DFT results

r2SCAN-L gives Ti2Sn3S4Se6 [Cm] a mean electron mass of 0.88 electron masses.
PET-MAD-S 1.6 (machine-learned potential) gives SnC3Si12 [Fmm2] a bulk modulus of 109 GPa.
PBEsol+U predicts that Sn2NiF6 [P-3] has a net moment of 0.22 μB per atom.
TASK predicts that the Ag$_{\mathrm{Mo}}$ defect in TiV$_2$Mo [F$\bar{4}$3m, #216] (12.5% Ag) has a density of states within about 0.4 eV of the Fermi level of 1.362 states/eV per atom.
DFT-HSE06 gives the Pb$_{\mathrm{In}}$ defect in In$_2$GaAs$_2$Sb [I$\bar{4}$m2, #119] (1 in 10) (remark: doubtful: it includes the strain energy of another functional's geometry) a substitution energy of 1.43 eV.
LDA (VWN) predicts that TiGaO3 [R3c] has a net moment of 0.20 μB per atom.
DFT-r2SCAN predicts that the Co$_{\mathrm{Zn}}$ defect in wurtzite-derived zinc silicon nitride (1 in 8) has a substitution energy of 1.10 eV.
DFT-PBEsol predicts that a (1 0 0)-oriented Rh$_4$Ni$_3$Ge surface [I4/mmm, #139] (7.6 Å film) has a mean distance to the nearest neighbour of 2.478 Å, a distance between the film's outermost nuclei of 5.934 Å and a shortest distance between two atoms of 2.429 Å.
DFT-r2SCAN gives a (1 1 0)-oriented Zr$_3$TiRh$_4$ surface [P4/mmm, #123] (11.0 Å film) a surface energy of 1.62 J/m².
r2SCAN+D3(BJ) predicts that a two-dimensional (2D) nanosheet of Sc$_2$BiSbTe$_6$ [Pm, #6] (2 layers) has a cleavage energy of 0.49 J/m².
DFT (LDA) predicts that 1T-niobium(IV) sulfide has a density of states within about 0.4 eV of the Fermi level of 0.553 states/eV per atom.
DFT (LDA) predicts that the Bi$_{\mathrm{Ti}}$ defect in delta′-dititanium nitride (1 in 20) has a density of states within about 0.4 eV of the Fermi level of 0.603 states/eV per atom.
DFT-PBEsol predicts that a (010) film of YbPd2Si (about 10 Å thick, with Pt for the outermost Pd) has a work function of 4.41 eV.
MACE-MPA-0 (machine-learned potential) predicts that the Ir$_{\mathrm{Rh}}$ defect in elemental rhodium (1 in 27) has a substitution energy of -0.06 eV.
In experiments on GeSe2 (amorphous), the optical gap is 2.2 eV (optical absorption). r2SCAN+rVV10 predicts that germanium(IV) selenide [I$\bar{4}$2d, #122] has a calculated widest gap near the Fermi level of 2.057 eV and a calculated gap between filled and empty levels of 2.057 eV.
DFT-HSE06 gives Na$_9$Li$_6$Mg [Pm$\bar{3}$m, #221] (far pair) a density of states within about 0.4 eV of the Fermi level of 0.433 states/eV per atom.
r2SCAN+rVV10 predicts that the As$_{\mathrm{Te}}$ defect (site 2 of 2) in NbWSe$_3$Te [P3m1, #156] (1 in 6) has a substitution energy of 0.73 eV.
DFT-PBEsol gives Mn$_6$GeGa [Amm2, #38] a volume of 11.6 Å³ per atom.
DFT-r2SCAN gives the neutral Cd$_{\mathrm{Hg}}$ defect (site 2 of 2) in Cd$_2$Hg$_2$Zn$_3$Te$_7$ [Cm, #8] (42-atom cell) a mean outward shift of the defect site's first shell of neighbours of -0.007 Å and a largest shift of a host atom of 0.011 Å.
DFT-HSE06 predicts that the Zn$_{\mathrm{Ga}}$ defect (site 2 of 2) in In$_2$Ga$_2$P$_3$Sb [P1, #1] (1 in 8) has a calculated widest gap near the Fermi level of 0.214 eV and a calculated gap between filled and empty levels of 0.000 eV.
DFT-PBEsol predicts that a (11$\bar{2}$0)-oriented MnPtAl surface [P6$_3$/mmc, #194] (8.6 Å film) has a density of states within about 0.2 eV of the Fermi level of 0.723 states/eV per atom, a spin polarisation near the Fermi level of -42.65 % and a largest spin moment on one atom of 3.538 μB.
DFT-PBEsol gives a (1 0 0)-oriented LaNiSiN surface [P4/nmm, #129] (7.6 Å film) a density of states within about 0.2 eV of the Fermi level of 0.588 states/eV per atom.
N12 gives the neutral H$_{\mathrm{i}}$ defect in CaRuO$_4$ [I4$_1$/amd, #141] (48-atom cell) a net spin moment of the cell of 0.999 μB and a largest spin moment on one atom of 0.959 μB.
DFT-HSE06 gives Ni$_3$Zn$_4$ [P6$_3$/m, #176] a density of states within about 0.4 eV of the Fermi level of 0.347 states/eV per atom.
rVV10 gives a two-dimensional (2D) nanosheet of HfTiSe$_3$Te [Pm, #6] (2 layers) (remark: doubtful) a work function of 5.18 eV.
DFT-PBEsol predicts that the neutral Vac$_{\mathrm{W}}$ defect in Ti$_2$WCo [P4/mmm, #123] (32-atom cell) has a density of states within about 0.4 eV of the Fermi level of 0.981 states/eV per atom, a spin polarisation near the Fermi level of -1.32 %, a net spin moment of the cell of 2.18 μB and a largest spin moment on one atom of 0.593 μB.
rVV10 gives the neutral Vac$_{\mathrm{Mn}}$ defect in WMn$_2$Ga [Fm$\bar{3}$m, #225] (32-atom cell) a density of states within about 0.4 eV of the Fermi level of 0.842 states/eV per atom, a spin polarisation near the Fermi level of -51.08 %, a net spin moment of the cell of 8.18 μB and a largest spin moment on one atom of 1.510 μB.
r2SCAN+rVV10 gives a (0 1 0)-oriented SnSiO$_4$ surface [Cmmm, #65] (12.9 Å film) (remark: doubtful: it includes the strain energy of another functional's geometry) a surface energy of 1.68 J/m².
WC predicts that the Cl$_{\mathrm{S}}$ defect (next to 4 Mg) in Mg$_3$Cd$_3$S$_2$Se$_4$ [P3m1, #156] (1 in 8) (remark: doubtful: it includes the strain energy of another functional's geometry) has a substitution energy of 1.04 eV.
DFT-HSE06 predicts that BaLaCuS$_3$ [Cmcm, #63] has a median energy of the optical transitions of 6.847 eV.
sX-LDA gives the neutral S$_{\mathrm{i}}$ defect in Hg$_2$Zn$_4$S$_3$Se$_3$ [P1, #1] (24-atom cell) a calculated widest gap near the Fermi level of 1.236 eV and a calculated gap between filled and empty levels of 1.236 eV.
DFT-PBEsol predicts that a (0 1 0)-oriented YbH$_2$O$_2$Cl surface [P2$_1$/m, #11] (5.3 Å film) has a surface energy of 0.58 J/m².